DFT results

* orthorhombic LiAlNb$_2$O$_6$ (Pmm2, orthorhombic), P = 8 GPa: AM05 density of states within about 0.2 eV of the Fermi level 0.372 states/eV per atom
* hexagonal indium monoselenide (P6$_3$mc, hexagonal): PBE (remark: doubtful) mean Fermi velocity 4.052 10⁵ m/s